Simulation summary

Calculations on RbIrSn2 (Cmcm) with DFT-r2SCAN yield a density of 7.43 g/cm³, an energy above competing phases of 97 meV/atom, a cohesive energy of 3.81 eV/atom and a states at Fermi level of 0.58 per eV per atom.